Computed values

bare Si(001)-2×1, reaction H2O(g) → OH* + H* (dissociative adsorption) at facing atoms of two dimer rows (bare Si and bare Si), lateral cell size 2.36 nm² by r²SCAN+rVV10 (remark: not checked against measurements) → adsorption energy E_ads of the reactant (negative = exothermic) -0.95 eV